Computed values

Within DFT (r2SCAN), CsLi$_{3}$TaNb$_{3}$S$_{12}$ [R-3, #148] (remark: doubtful: the cell and its end members may not have kept one structure) is found to have an energy of mixing from CsLi3Ta4S12 and CsLi3Nb4S12 in the Im-3 structure of -0.295 meV/atom.
Within HISS, a (110)-oriented surface of IrCuO$_{4}$ [I4$_{1}$md, #109] (6.6 Å thick) (remark: doubtful) is found to have an electron affinity of 7.4 eV.
A (10-10)-oriented surface of Ti$_{2}$TaCu$_{6}$ [P6/mmm, #191] (12.6 Å thick) was studied in SG4, where its work function equals 4.6 eV.
Within DFT (r2SCAN), a neutral Al antisite on the Ge site (Al$_\text{Ge}$) (site 2 of 5) in Zr$_{4}$AlGe$_{7}$ [C2, #5] (supercell of 48 atoms) is found to have a mean outward shift of the defect site's first shell of neighbours of 0.004 Å and a largest shift of a host atom of 0.052 Å.
Within rev-vdW-DF2, a neutral Ba interstitial in BaSr3Pd [I4mm] (25-atom cell, from the pure elements) (remark: doubtful: it includes the strain energy of another functional's geometry) is found to have a formation energy of 1.3 eV.
Neutral H at an interstitial site (H$_\text{i}$) in Cu$_{9}$ZnGa$_{2}$ [P4/mmm, #123] (48-atom simulation cell, with respect to the elemental phases) was studied in DFT (r2SCAN), where its formation energy equals 0.6 eV.
Within hybrid DFT (HSE06), a (100)-oriented surface of InTaO$_{3}$ [C2/m, #12] (9.5 Å thick) is found to have a computed smallest direct gap of 1.536 eV.
CaYPt$_{2}$ [P4/mmm, #123] was studied in DFT (r2SCAN), where its density of states within about 0.2 eV of the Fermi level equals 0.397 states/eV per atom and its mean Fermi velocity equals 8.017 10⁵ m/s.
Within DFT-PBEsol, a (010)-oriented surface of ErSeO$_{3}$Cl [Pnma, #62] (10.4 Å thick) is found to have a magnetic moment of 0.5 μB per atom.
K2AuBr4 [P4/mmm] was studied in DFT (r2SCAN), where its density of states within about 0.4 eV of the Fermi level equals 0.310 states/eV per atom.
Within DFT (LDA), the (110) surface of Zr2Co2Sn [Cmmm] (11.2 Å film) is found to have a density of states within about 0.2 eV of the Fermi level of 0.994 states/eV per atom.
A Sn-for-Ga substitution (Sn$_\text{Ga}$) (site 2 of 3) in In$_{3}$Ga$_{3}$N$_{4}$As$_{2}$ [P3m1, #156] (substitution level 1/9) was studied in DFT-PBEsol, where its density of states within about 0.4 eV of the Fermi level equals 0.187 states/eV per atom.
A (11-20)-oriented surface of SrMgPd$_{4}$Sn$_{2}$ [R-3m, #166] (6.8 Å thick) was studied in r²SCAN+D3(BJ)-ATM, where its computed band gap equals 0.0 eV.
CaH$_{2}$ZnSiO$_{5}$ [Cc, #9] was studied in PBE0, where its computed widest gap near the Fermi level equals 6.302 eV and its computed gap between filled and empty levels equals 6.302 eV.
Fe$_{6}$In$_{2}$B [P-62m, #189] was studied in DFT (r2SCAN), where its volume equals 13 Å³ per atom.
A (100)-oriented surface of HfCuSi$_{2}$ [P4/nmm, #129] (9.1 Å thick) was studied in DFT-PBEsol, where its surface energy equals 2.2 J/m².